crystal; space group; case; method; remark; ΔE_sub [eV]
Cd2Zn5S5Se2; R3m; Sb substituting for S (site 4 of 5), 1 in 15; DFT (PBEsol); -; 2.98
A15 V3Ge; #223; vanadium-site rhenium (Re(V)), substituted fraction x = 1/24; DFT-LDA; doubtful: it includes the strain energy of another functional's geometry; -0.30
platinum monosulfide; #84; sulfur-site iodine (I(S)), substituted fraction x = 1/16; r2SCAN meta-GGA; -; 2.45
ilmenite-type calcium tin oxide; -; calcium-site iridium (Ir(Ca)), substituted fraction x = 1/8; DFT (PBEsol); -; 8.60
In3AlN3As; #156; arsenic-site tin (Sn(As)), substituted fraction x = 1/4; AM05; doubtful: it includes the strain energy of another functional's geometry; 1.82
LaNiGe3; I4mm; Al substituting for Ge (5-fold site), 1 in 15; r²SCAN+SOC; doubtful: it includes the strain energy of another functional's geometry; -0.01
cubic Laves phase TiCo2; -; titanium-site sodium (Na(Ti)), substituted fraction x = 1/8; r²SCAN+SOC; -; 3.00
Ta2TiSi2C5; P3m1; N substituting for C (next to 4 Si), 1 in 15; r²SCAN+SOC; -; -0.94
Sn2GeS2Se4; #156; tin-site bismuth (Bi(Sn)) (next to 3 S and 3 Se), substituted fraction x = 1/8; r²SCAN+D3(BJ); -; 1.33
PdTeI; #131; palladium-site cobalt (Co(Pd)), substituted fraction x = 1/8; r2SCAN meta-GGA; -; 0.26
ordered Ba0.5Sr1.5Zn; #99; strontium-site zirconium (Zr(Sr)) (13-fold site), substituted fraction x = 1/12; HSE06 hybrid DFT; -; 1.38
Pd4Zn2GaSn; #123; zinc-site aluminum (Al(Zn)) (14-fold site), substituted fraction x = 1/8; HSE06 hybrid DFT; -; -0.46
Zn2Si3O8; C2/m; Ga substituting for Zn, 1 in 6; PET-OMat-S (machine-learned potential); -; 0.74
LiLaPtSn; #216; platinum-site nickel (Ni(Pt)), substituted fraction x = 1/8; r2SCAN meta-GGA; -; 1.47
BaSbAs2; C2/m; Pb substituting for Sb, 1 in 8; r2SCAN meta-GGA; -; 0.25
silicon dioxide; #15; silicon-site rhenium (Re(Si)) (site 1 of 2), substituted fraction x = 1/18; HSE06 hybrid DFT; -; 7.71